First-principles data

crystal & system & functional & remark & result \\
\hline
amorphous HfO$_{2}$ surface bearing 6.7 OH groups per nm² & tris(cyclopentadienyl)lanthanum adsorbed on a full inhibitor layer of (dimethylamino)trimethylsilane (bound by SiMe3(NMe2) + H* → SiC3H9* + C2H7N; 2.5 per nm²), less one molecule per cell,, lateral cell area: 1.19 nm² & transition-state theory on HSE06-D3(BJ)//r2SCAN+rVV10 & not checked against measurements; one patch of a glass that a learned potential made; with estimated vibrations & Arrhenius activation energy of molecular desorption (250 °C) 1.48 eV; log10 of the rate constant of molecular desorption in s⁻¹ (150 °C) 1.7; log10 of the rate constant of molecular desorption in s⁻¹ (250 °C) 5.1; log10 of the rate constant of molecular desorption in s⁻¹ (350 °C) 7.4 \\
bare TiN(100) & reaction [C4H10N]* + MoO2Cl2 → Cl* + [C4H10N]MoO2Cl* at a full inhibitor layer of butylamine (bound by BuNH2 → C4H10N* + ½ H2; 5.6 per nm²), less one molecule per cell,, 1.78 nm² cell, gas at 10 Pa & transition-state theory on r2SCAN+rVV10 & not checked against measurements; from a constrained structure, not a true saddle; in the adsorbed product the ligand only bridges to the surface; no saddle was found; the product can fall back, so it assumes a further step that takes 1 s; the separated products may be too high; with estimated vibrations & log10 of the net rate per site in s⁻¹, ignoring competing reactions (250 °C) -1.3; log10 of the net rate per site in s⁻¹, ignoring competing reactions (400 °C) -1.0; log10 of the net rate per site in s⁻¹, ignoring competing reactions (550 °C) -0.8 \\
bare W(110) surface & Hf(NO3)4 adsorbed on a full inhibitor layer of butanethiol (bound by BuSH → C4H9S* + ½ H2; 6.1 per nm²), lateral cell area: 1.48 nm² & transition-state theory on rev-vdW-DF2//r2SCAN+rVV10 & not checked against measurements; the adsorbed precursor is ionized, so this holds only at about one per cell; with estimated vibrations & Arrhenius activation energy of molecular desorption (250 °C) 0.71 eV; log10 of the rate constant of molecular desorption in s⁻¹ (150 °C) 9.1; log10 of the rate constant of molecular desorption in s⁻¹ (250 °C) 10.8; log10 of the rate constant of molecular desorption in s⁻¹ (350 °C) 11.9 \\
methylated amorphous SiO2 (a model of SiOCH), with 2.8 Si-CH3 and 1.4 OH per nm² & reaction C2H3O2* + HCl → AcOH + Cl* at a full inhibitor layer of acetic acid (bound by AcOH + OH* → C2H3O2* + H2O; 0.7 per nm²), 1.45 nm² cell & optB88-vdW//r2SCAN+rVV10 & r2SCAN+rVV10 missed its lab check on layers' densities and losses; one patch of a glass that a learned potential made; the slab may have a lower form & reaction energy (from the separated reactants to the adsorbed products) -0.42 eV; reaction energy (from the separated reactants to the separated products) 0.11 eV; desorption energy of the gaseous product 0.53 eV \\